- C2H6 on fluorinated α-Al2O3(0001) with 15.3 bridging F/nm², molecular adsorbate, areal density 0.73 nm⁻²: ωB97M-V//r2SCAN+rVV10 (remark: not checked against measurements) adsorption energy, negative when adsorption is favourable -0.18 eV
- bare NiSi(010), in the setting Pnma, whose b is the shortest axis, reaction HfCl4 → HfCl3* + Cl* at a full inhibitor layer of butanethiol (bound by BuSH → C4H9S* + H*; 4.4 per nm²), 1.13 nm² cell: r2SCAN+rVV10 (remark: not checked against measurements; from a constrained structure, not a true saddle; the slab has a lower form) apparent barrier (transition state vs. separated reactants) 0.19 eV, energy barrier with respect to the adsorbed state 0.81 eV, inhibitor-induced shift in transition-state energy (inhibited minus uninhibited surface, each at its best site) 1.93 eV
- bare Ir(111) slab, C atom (bonded to H, C and N, and to Ir of the surface; one of 2 alike) of intact adsorbed pyrrole, coverage 0.98 × 10¹⁴ cm⁻²: PBEsol ΔSCF on r2SCAN+rVV10 geometries (remark: its lab check passed, but had no case like this) C 1s XPS peak position on a Fermi-referenced binding-energy scale calibrated with one measured line 285.51 eV
- Mo(110) (clean surface), reaction MoO2(acac)2 → C10H13MoO6* + H* (by C-H scission; MoO2(acac)2 = bis(acetylacetonato)dioxomolybdenum) at a full inhibitor layer of aniline (bound by aniline → C6H6N* + ½ H2; 2.6 per nm²), less one molecule per cell,, simulation cell cross-section 1.54 nm²: rev-vdW-DF2//r2SCAN+rVV10 (remark: not checked against measurements) reaction energy from the separated reactants to the adsorbed products -4.53 eV
- non-crystalline In–Ga–Zn oxide with [In]:[Ga]:[Zn] = 10:1:1, O atom (bonded to 2 In and 1 Ga at 1.82 to 2.08 Å), defect-free quenched configuration #2: r2SCAN with semicore states (remark: such values missed their lab check; a learned potential made the glass) ¹⁷O quadrupole coupling constant (C_Q) 4.99 MHz
- a-SiO2 (4.1 OH/nm²), hexamethyldisilazane adsorbed, simulation cell cross-section 1.45 nm²: HSE06-D3(BJ)//r2SCAN+rVV10 (remark: not checked against measurements; one patch of a glass that a learned potential made; the reference surface relaxed to a lower form; the slab has a lower form) molecular adsorption energy (negative if bound) -1.26 eV
- monoclinic HfO2 (P21/c), Al on Hf's site next to interstitial F, charge -1, spin 1/2, about C1 symmetry, nucleus: O with 3 Hf at 2.06 to 2.13 Å, 2.49 Å from the atom with the most spin: HSE06 (remark: this charge is never the stable one; the sign means little, as η is near 1) ¹⁷O quadrupole coupling constant -1.08 MHz, EFG asymmetry parameter η 0.97
- SiH3 adsorbed on the Si-terminated C54-TiSi2(111) surface precovered with 17.6 Si atoms/nm², cell cross-section 1.36 nm^2: r2SCAN+rVV10//rev-vdW-DF2 (remark: the same calculation in rev-vdW-DF2 missed its lab check on clean surfaces; the surface itself rearranges; the layer rearranges into a lower form than its reference; the layer has a lower arrangement that the search missed; the search may have missed a lower arrangement of the layer) formation energy ΔE_f with respect to gaseous SiH4 and H2 -1.04 eV, E_ads − E_ads(clean surface), positive if weaker -0.61 eV
- amorphous InGaZnO4 of low density (5.24 g/cm³), nearest metal to an H on metal at an O vacancy holding one H (charge +1): r²SCAN (remark: such values missed their lab check, which had only other elements; a learned potential made the glass; some sites include a lasting rearrangement of the glass) mean absolute nuclear quadrupole coupling constant C_Q of indium-115 across 4 sites where that atom is indium 252 MHz, minimum magnitude of the ¹¹⁵In quadrupolar coupling constant C_Q over 4 In sites 206 MHz, maximum magnitude of the ¹¹⁵In quadrupolar coupling constant C_Q over 4 In sites 317 MHz, 1σ scatter of absolute ¹¹⁵In C_Q values over 4 sites occupied by In 49 MHz
- the gas-phase ion-pair formation e⁻ + RhCp(CO)(OH2) → Rh(CO)(OH2)⁺ + Cp⁻ + e⁻: ωB97M-V//ωB97X-D3(BJ) (remark: not checked against measurements; a ground state's spin is unsure) reaction threshold energy from thermochemistry at 0 K 7.93 eV
- SiH2(NHtBu)2 adsorbed on bare TiN(100), molecular adsorbate, areal density 0.56 nm⁻²: rev-vdW-DF2 (remark: the same calculation in r2SCAN+rVV10 missed its lab check) adsorption energy, negative when adsorption is favourable -2.12 eV
- anatase TiO2, oxygen vacancy, ground-state configuration in each charge state: HSE06 (remark: it may have changed its form; not checked against measurements) formation energy relative to the unstrained crystal at -1.5% hydrostatic volume strain, charge +2, Fermi energy at the valence band edge 143 meV, change in defect formation energy at -2% biaxial strain in the (001) plane for charge state +2, with the Fermi level at the VBM -54 meV